Simulation summary

- a-InGaZnO4 (low density, 5.53 g/cc), Ga atom (bonded to 4 O; 2.44 Å from the defect) at interstitial H (charge -1; as a hydroxyl; nearest metals Zn at 2.4 Å, Ga at 2.4 Å, Ga at 2.5 Å, Ga at 2.6 Å and In at 2.7 Å): LAK on r2SCAN geometries (remark: such values missed their lab check; a learned potential made the glass; metals trap two of the electrons, and in HSE06 such forms are almost never as stable as charge +1; includes a lasting rearrangement of the glass) nuclear quadrupole coupling constant C_Q of ⁷¹Ga 13.9 MHz